Computed values

Formula & Space group & System & Theory & Remark & Result \\
\hline
amorphous InGaZnO4 & - & Ga atom (bonded to 4 O; 3.63 Å from the defect) at an O vacancy with one H 2.3 Å away (charge -1; as H on metal; the missing O was bonded to 1 In and 2 Ga; the metals nearest to the vacant site are Ga at 1.5 Å, Zn at 1.6 Å, Zn at 2.3 Å, Ga at 2.5 Å and Ga at 3.0 Å) & DFT (r2SCAN) & not checked against measurements; a learned potential made the glass; metals trap two of the electrons, and in HSE06 such forms are almost never as stable as charge +1; without the cell's charged background, about 0.2 eV higher per unit of positive charge; with the core hole its sign may differ & ΔE$_B$(Ga 1s, initial state) with respect to the pristine-film Ga average 0.42 eV; initial-state Ga 1s core-level binding energy shift relative to the same atom in the defect-free structure 0.27 eV \\
alpha-quartz SiO$_2$ & No. 154 & Al$_{Si}$–Ge$_{Si}$ pair, net spin 2 μB at charge +1 and 1 μB at charge 0, in a metastable form at charge +1 & DD-r2SCAN & the pair isn't bound at some charges; such values missed their lab check & full width at half maximum of the emission band at 0 K for electron capture at charge +1 0.73 eV \\
SiO$_2$/Si(111) interface & - & O atom (bonded to 2 Si at 1.60 Å with an angle of 134°; 3.0 Å from the defect's centre; 5.2 Å into the amorphous SiO2 from the other interface) at interstitial H (charge -1; 6.0 Å into the amorphous SiO2 from the interface) in a stack & PBEsol ΔSCF on HSE06 geometries & atoms' shifts narrowly missed their lab check; one small model of the interface & XPS binding-energy shift of O 1s from the same atom's defect-free value -0.68 eV; contribution of initial-state effects to the oxygen 1s XPS shift compared with the same atom without the defect -0.66 eV; contribution of final-state screening to the oxygen 1s XPS shift compared with the same atom without the defect -0.02 eV \\
H out-diffusion at Si-terminated TaSi$_2$(10-12) & - & the most weakly bound atom of an adsorbed layer of 9.8 H atoms/nm² (10 per cell), with the others left on the surface, from its most stable site up to 2.15 Å deep to that on the surface, no tunneling & r2SCAN+rVV10 + harmonic transition-state theory on rescaled rev-vdW-DF2 geometries and vibrations & not checked against measurements; metastable, as a structure with another adatom moved lies lower & log10 k (k in s⁻¹) at 200 °C 10.7; log10 k (k in s⁻¹) at 300 °C 11.1; log10 k (k in s⁻¹) at 400 °C 11.5 \\
H interstitial near the o-Hf$_{0.5}$Zr$_{0.5}$O$_2$(100)/a-SiO$_2$ interface & - & 2.3 Å into the orthorhombic Hf0.5Zr0.5O2 from interface 1, bonded to 1 O at charge +1, bonded to 1 Si at charge -1 & TASK & one site in one model; its depth differs with its charge; the same calculation in HSE06 missed its lab check & position of the +1/-1 level above the valence-band top of orthorhombic Hf$_{0.5}$Zr$_{0.5}$O$_2$ 2.86 eV \\
RuSi & No. 221 & Ni diffusing by the vacancy mechanism, on Si's site, paired with a vacancy of Si & RPBE on r2SCAN geometries & not checked against measurements; may not be converged with the cell's size & vacancy–solute binding energy, positive for attraction -0.11 eV \\
the reaction CH3CH2OH* → CH2CH2OH* + H* on Rh(111) precovered with 1.9 (MeCp) per nm² & - & 1.57 nm² cell & optB88-vdW//rev-vdW-DF2 & the same calculation in rev-vdW-DF2 missed its lab check on clean surfaces' barriers; it binds differently on the clean surface; the clean surface's cell may differ in width & coverage-induced shift of the transition-state energy from its clean-surface value, both relative to the gas phase 0.17 eV \\
MoOF$_4$ + SiHCl$_3$ → MoO(SiCl$_3$)F$_3$ + HF (silylation, gas phase) & - & - & PW6B95-D3(BJ)//ωB97X-D3(BJ) & not checked against measurements & ΔH$_{rxn}$ at 298 K 90.5 kJ mol⁻¹ \\